Computed values

intragranular diffusion of As in bulk Rh was studied in DFT-PBEsol (remark: the same calculation in r2SCAN missed its lab check), where its migration barrier of the pair of substitutional As and a vacancy on Rh sites equals 1.47 eV.